Crystal & Symmetry & Case & Theory & Remark & Result \\
\hline
Ca2RhPt3Sn4 & P-4m2 & neutral Ca vacancy, 30-atom cell & hybrid DFT (HSE06) & - & mean density of states in a window of roughly ±0.4 eV centred on E_F 0.365 states/eV per atom \\
Sr2CaTaO6 & C2/m & - & DFT (r2SCAN) & - & average nearest-neighbor distance around Sr (CN = 12) 2.974 Å \\
Ti3Ta3GeSi2 & P-62m, #189 & - & hybrid DFT (HSE06) & - & V/N 16 Å3/atom \\
YNiZn3 & P21/m, #11 & (100) slab, t_film = 12.1 Å & HISS & doubtful: it includes the strain energy of another functional's geometry & γ_surf 1.0 J m⁻² \\
Ga6AlCN6 & C2 & middle pair & DFT (r2SCAN) & doubtful & defect pairing energy (negative when pairing is favourable) -0.040 eV \\
Ba4Mg3Ag & P4/mmm, #123 & - & DFT-LDA & - & mean density of states in a window of roughly ±0.4 eV centred on E_F 0.896 states/eV per atom \\
Hf2Ni2GaBi & I-42d, #122 & - & DFT (PBEsol) & - & enthalpy of formation -0.5 eV per atom \\
Ga6Ge5 & R-3c, #167 & Sn dopant on a Ga site, site fraction 1/36 & hybrid DFT (HSE06) & doubtful: it includes the strain energy of another functional's geometry & substitution energy E_sub 1.0 eV \\
Ca2Rh3As & R-3m, #166 & neutral Ca monovacancy, 24-atom host supercell, chemical potentials taken from the elemental phases & rev-vdW-DF2 & doubtful: it includes the strain energy of another functional's geometry & ΔE_f 2.4 eV \\
FeCoPtNi & I-4m2 & (100) surface, 7.3 Å film & MS-B86bl & - & work function φ 4.5 eV \\
Sc3C2 & P-3m1, #164 & N dopant on a C site, site fraction 1/14 & DFT (r2SCAN) & - & substitution energy E_sub -3.1 eV \\
ScZrRuIr & F-43m, #216 & Nb dopant on a Sc site, site fraction 1/8 & DFT (PBEsol) & - & substitution energy E_sub 1.6 eV \\
MnFe3CoNi & P4mm, #99 & (110) slab, t_film = 6.9 Å & HSEsol & - & calculated band gap E_g 0.0 eV \\
SrMgAu & Pnma & (001) surface, 8.9 Å film & DFT-LDA & doubtful: it includes the strain energy of another functional's geometry & γ_surf 1.0 J m⁻² \\
Y2SnC & P63/mmc, #194 & (10-10) slab, t_film = 15.5 Å & hybrid DFT (HSE06) & - & work function φ 3.1 eV \\
KBaMo6Te6 & P-6, #174 & - & DFT (PBEsol) & - & enthalpy of formation -0.6 eV per atom \\
Hf2SSe3 & Pmn21 & sheet, 1 layer & mTASK & - & effective mass of electrons 0.39 m0 \\
infinite-layer SrCuO2 & P4/mmm & Cr substituting for Cu, 1 in 8 & DFT (r2SCAN) & doubtful: differences from other cells or methods may come from unequal k-meshes, smearings or other settings & highest spin magnetic moment among all atomic sites 2.845 Bohr magnetons \\
RbNbCl6 & R-3, #148 & (11-20) slab, t_film = 14.1 Å & DFT (r2SCAN) & - & calculated direct band gap 2.515 eV \\
Al3InN4 & Pm-3m, #221 & - & hybrid DFT (HSE06) & - & θ_D from elastic constants 885.4 K \\
Pt8Al & I4/mmm, #139 & (100) slab, t_film = 4.1 Å & hybrid DFT (HSE06) & - & work function φ 5.2 eV \\
Ta4MoS3Se7 & R3m & neutral Se vacancy (site 6 of 7), 45-atom cell, from the pure elements & rVV10 & - & ΔE_f 2.5 eV \\
Ba2Nb5O9 & P4/mmm, #123 & - & DFT (r2SCAN) & - & mean density of states in a window of roughly ±0.4 eV centred on E_F 0.169 states/eV per atom \\
K2OsBr6 & C2/m & (001) surface, 5.9 Å film & vdW-DF-C09 & doubtful: it includes the strain energy of another functional's geometry & γ_surf 0.2 J m⁻² \\